Calculated properties

crystal; symmetry; case; method; mean outward relaxation of the nearest neighbours around the defect [Å]; largest displacement of a host atom [Å]
Ga2Al2N3As; P3m1; neutral Ga-on-Al antisite (4-fold site), 32-atom cell; PBE; 0.058; 0.139